{"compound": "CsMn₂Sb₂Tl", "space_group": "P4mm, #99", "method": "r2SCAN+rVV10", "density [g/cm³]": 6.23, "energy above competing phases [meV/atom]": -16, "cohesive energy [eV/atom]": 2.97}